DFT results

Q: What does DFT (r2SCAN) give for Ti3MnIr4 [P4/mmm]?
A: The abs(m_spin) on Mn (SOC) is 3.96 μB, the abs(m_spin) on Ir (SOC) is 0.39 μB and the net spin moment with SOC is 5.80 μB per formula unit.

Q: What does DFT (r2SCAN) give for ordered NiGa0.5Al0.5 [Fm-3m]?
A: The bulk modulus K is 179 GPa.

Task: estimate the r2SCAN+rVV10 result for RbTl3Br4 [Cmmm].
Answer: conduction-band density-of-states effective mass 0.65 mₑ, conduction band effective density of states Nc at 300 K 1.3e+19 cm⁻³, spacing of the two lowest CBs 0.28 eV, hole effective mass 0.45 mₑ, effective hole mass for density of states calculations 0.68 mₑ and valence-band effective DOS at 300 K 1.4e+19 cm⁻³

Q: What does DFT (r2SCAN) give for Ta2NbGe6 [C222] (remark: metallic, and in good metals electrons carry most of the heat)?
A: The Wiedemann–Franz estimate of κe at T = 300 K is 15 W m-1 K-1, the B/G is 1.37, the vl is 5.57 km/s, the shear-wave speed cs is 3.39 km/s, the mean sound velocity vm is 3.75 km/s, the θ_Debye is 442 K and the minimum lattice thermal conductivity is 1.1 W m-1 K-1.

Q: What does DFT (r2SCAN) give for AgCuAlF6 [P-31c]?
A: The ρ is 4.41 g/cm^3.

Task: estimate the DFT (r2SCAN) result for IrGe [P63/mmc].
Answer: bulk modulus K 206 GPa

Q: What does DFT (r2SCAN) give for Mn3P [I-4]?
A: The elastic stiffness C11 is 151 GPa, the elastic stiffness C12 is 57.4 GPa, the elastic stiffness C13 is 31.0 GPa, the elastic stiffness C33 is 158 GPa, the elastic stiffness C44 is 62.8 GPa and the elastic stiffness C66 is 79.0 GPa.

Q: What does DFT (r2SCAN) give for Hf3Zr3FeGa2 [P-62m]?
A: The hafnium 5d density of states at the Fermi energy per eV per hafnium atom is 1.06, the zirconium 4d density of states at the Fermi energy per eV per zirconium atom is 1.32, the iron 3d density of states at the Fermi energy per eV per iron atom is 0.86, the gallium 4s density of states at the Fermi energy per eV per gallium atom is 0.023 and the gallium 4p density of states at the Fermi energy per eV per gallium atom is 0.36.

Q: What does r2SCAN shifted to the HSE06 gap give for Ca2PtSnO6 [P21/c]?
A: The photon energy at which the direct absorption coefficient reaches 1 μm⁻¹ is 3.15 eV, the theoretical offset of the absorption onset above the band gap is 0.39 eV, the photon energy at which the direct absorption coefficient reaches 10 μm⁻¹ is 3.50 eV, the absorption coefficient at 589 nm from direct transitions is 0.00 per μm and the ideal PCE at 0.5 μm absorber thickness (direct transitions only) is 3.8 %.

Task: estimate the DFT (r2SCAN) result for Ba5Ga5Bi [P-6m2].
Answer: plasma energy 1.23 eV, root mean square (RMS) electron velocity on the Fermi surface 2.86 ×10⁵ m/s, electrical resistivity times electron MFP 97.5 ×10⁻¹⁶ Ω m², minimum plasma frequency 1.11 eV, ωp,max 1.28 eV and ρλ product along the best axis 92.9 ×10⁻¹⁶ Ω m²

Task: estimate the DFT (r2SCAN) result for NiFeS4 [P21/c].
Answer: elastic stiffness C46 -0.5 GPa

Task: estimate the r2SCAN+U result for LiMnF5 [Pmmn].
Answer: energy separation to the next valence band of the same spin 0.00 eV